DFT results

Q: What does GFN1-xTB (tight binding) give for the V_Ir× defect in hcp iridium (36-atom supercell, elemental reference states)?
A: The formation energy is -0.31 eV.
Experiment gives Ir (Fm-3m) a vacancy formation energy of 1.97 eV.

Q: What does PW91 give for the V_Sb× defect (next to 4 Ga) in trigonal AlGa2PSb2 (space group P3m1) (24-atom supercell, elemental reference states) (remark: doubtful: it includes the strain energy of another functional's geometry)?
A: The formation energy is 2.34 eV.

Q: What does RPBE give for the P_Se defect (site 2 of 5) in trigonal Mg3Cd3SSe5 (space group P3m1) (site fraction 1/20) (remark: doubtful: it includes the strain energy of another functional's geometry)?
A: The substitution energy is 1.99 eV.

Task: estimate the rSCAN result for a two-dimensional (2D) nanosheet of rhombohedral GeTiO3 (space group R-3) (number of layers: 2).
Answer: computed smallest direct gap 1.937 eV

Q: What does DFT-PBEsol give for rhombohedral ZnCdTe2(11-20) (space group R3m) (4.4 Å slab)?
A: The ionization energy is 5.40 eV.

Task: estimate the PBE+D3 result for tetragonal TlRbO(100) (space group P4/nmm) (12.7 Å slab).
Answer: electron affinity 2.89 eV

Task: estimate the DFT-PBEsol result for the Ni_Al defect (next to 1 As and 3 P) in monoclinic Al2Ga3P3As2 (space group Cm) (site fraction 1/6).
Answer: substitution energy 1.97 eV

Task: estimate the DFT-PBEsol result for alpha-zirconium monosilicide(010) (space group Pnma) (7.5 Å slab).
Answer: work function 3.60 eV

Q: What does DFT (LDA) give for the (010) surface of Ti2N2O (space group Cmc21) (12.0 Å film)?
A: The computed band gap is 1.97 eV.

Q: What does DFT (LDA) give for orthorhombic gallium phosphate(110) (space group C2221) (9.7 Å slab)?
A: The surface energy is 0.96 J/m2.

Q: What does vdW-DF-cx give for TiGe2O6 (space group C222) (remark: doubtful)?
A: The hole mass (harmonic mean over directions) is 3.304 m_e.

Task: estimate the PET-OMAD-S (machine-learned potential) result for orthorhombic Al2PAs (space group Pmn21).
Answer: shear modulus (Hill average) 38.83 GPa, Young's modulus (Hill average) 99.41 GPa, Poisson's ratio (Hill average) 0.280, Vickers hardness (empirical estimate) 5.864 GPa, longitudinal speed of sound in a polycrystal 6.435 km/s and transverse speed of sound in a polycrystal 3.557 km/s

Task: estimate the DFT (LDA) result for tetragonal Mn7VN2 (space group P4/mmm) (remark: doubtful).
Answer: formation energy -0.36 eV/atom

Task: estimate the DFT-PBEsol result for the K_Sr defect in orthorhombic CuSrO2 (site fraction 1/8) (remark: doubtful).
Answer: substitution energy 2.91 eV

Task: estimate the rev-vdW-DF2 result for trigonal magnesium tin nitride(11-20) (space group P3m1) (6.8 Å slab).
Answer: ionization energy 5.44 eV

Q: What does DFT-PBEsol give for monoclinic Mo4Nb3(110) (space group C2/m) (4.4 Å slab)?
A: The surface energy is 3.07 J/m2.